Calculated properties

formula  symmetry  system  method  remark  result
ZnTe  F-43m  vacancy of Te, in its lowest form at each charge  r2SCAN  not checked against measurements  triply degenerate eigenvalue of the elastic dipole tensor (q = +2, E_F = E_v, > 0 for dilatation of the crystal) 9.5 eV
zinc-blende GaP  F-43m  Se on P's site, in its lowest form at each charge  r2SCAN  not checked against measurements  triply degenerate eigenvalue of the elastic dipole tensor (q = +1, E_F = E_v, > 0 for dilatation of the crystal) 4.3 eV